First-principles data

- near-interface arsenic dangling bond (backed by two gallium atoms and one aluminum atom) in a stack of Al$_2$O$_3$ on arsenic-terminated GaAs(001), 1.0 Å into the GaAs from interface 2, the lower As-terminated (001) face of GaAs against Al2O3, total charge 0, reaction: among the atoms of As• + HF, a step that breaks As-H and Al-F and forms As-H and Al-F: HISS (remark: one path at one site in one model; the dangling bond's spin starts on another atom; an end point may not be fully relaxed; not checked against measurements) energy of the initial state relative to the neutral passivated site alone and a free H atom -3.11 eV, energy of the final state relative to the neutral passivated site alone and a free H atom -1.94 eV